Calculations on RuCp2 adsorbed on bare Ag(111) (coverage 0.87 per nm², intact) with vdW-DF2 (remark: the same calculation in r2SCAN+rVV10 missed its lab check) yield an E$_{ad}$ (negative values indicate attraction to the surface) of -0.44 eV.

With HSE06 (partly with r2SCAN force constants) + T-matrix, we obtain for the Y$_{\mathrm{Si}}$ defect in c-Si (charge state -1, Y relaxed off-center) (remark: not checked against measurements; from a small supercell, whose images affect the defect strongly; rough, as an atom is too loosely held to be harmonic) a lowest resonant phonon-scattering frequency, sharp or broad, from the scattering phase shifts of 1.1 THz.

Calculations on adsorbed CH on Rh(211) with preadsorbed C at 5.6 atoms/nm² (in-plane cell area 1.07 nm²) with rev-vdW-DF2 (remark: the layer rearranges into a lower form than its reference) yield a q$_{ads}$ (Bader) of -0.28 e, a Δφ on adsorption of -0.13 eV and a wavenumber of the stiffest harmonic adsorbate mode of 2975 1/cm.

With rev-vdW-DF2, we obtain for the band of the C-H stretch of CH3 bonded to N (one mode per cell) at the reacting site after the step O-H* + HfCp(NMe2)3 → O-Hf(NMe2)3* + CpH on α-cristobalite SiO2(101) with 4.9 single silanols per nm² (1.6 nm² cell) (remark: the product may have lower forms) an average interatomic distance in the bonds that stretch of 1.097 Å.

Calculations on Li diffusion by exchange with a vacancy in niobium carbide NbC (Fm$\bar{3}$m) (substitutional on the Nb site, paired with a Nb vacancy, chemical potentials limited by the elemental phases or spontaneous vacancy formation, competing compounds neglected) with r²SCAN (remark: this method missed its lab check; may not be converged with the cell's size; diffusion in real samples may be far faster) yield an activation energy for diffusion including vacancy formation in the niobium-rich limit of 7.60 eV and an activation energy for diffusion including vacancy formation in the carbon-rich limit of 7.54 eV.

With HSE06 on r2SCAN geometries, we obtain for an O atom (bonded to 1 Ga and 3 Zn; 2.93 Å from the defect) at an O vacancy holding two H (charge +2; as one H on metal and a hydroxyl; the missing O was bonded to 1 Ga and 3 Zn; nearest metals Zn at 1.7 Å, Zn at 2.0 Å, Zn at 2.9 Å, Ga at 3.0 Å and Zn at 3.1 Å) in amorphous ternary oxide containing gallium and zinc in a mole ratio of 1 to 2 (remark: such values missed their lab check; a learned potential made the glass; includes a lasting rearrangement of the glass; the sign means little, as η is near 1) a ¹⁷O NMR quadrupolar coupling parameter C_Q of 3.92 MHz.

With HSE06 on r2SCAN geometries, we obtain for an H atom (neighbours Zn at 1.68 Å (which has 3 O), In at 1.95 Å (4 O); nearest O at 2.85 and 2.93 Å) at an O vacancy holding two H (charge +2; as one H on metal and a hydroxyl; the missing O was bonded to 2 In and 2 Zn; nearest metals Zn at 1.9 Å, In at 2.4 Å, Zn at 2.7 Å, In at 2.7 Å and Zn at 3.1 Å) in amorphous In-Zn oxide (In:Zn = 1:2) (remark: such values missed their lab check, which had only other elements; a learned potential made the glass) an electric quadrupole coupling constant C_Q of the ²H nucleus of 0.043 MHz and a quadrupolar asymmetry of 0.76.

Calculations on an ordered monolayer of the phosphonic acid C12H27O3P (R-PO(OH)2 → RPO3* + H2, R = dodecyl) on clean Ir(111) (coverage 3.93 molecules nm⁻², 1 per surface cell) with rev-vdW-DF2 (remark: this kind of calculation missed its lab check) yield a d$_{SAM}$ (top uncoated-surface atom to top adsorbate atom, excl. H) of 13.7 Å.